Simulation summary

Crystal  Symmetry  Functional  Density of electronic states g(E) within roughly 0.2 eV on either side of the Fermi level [states/eV per atom]  Average band velocity magnitude at E_F [10⁵ m/s]
cubic LuPd2Sb (lutetium palladium antimonide)  Fm-3m  r2SCAN  0.240  6.025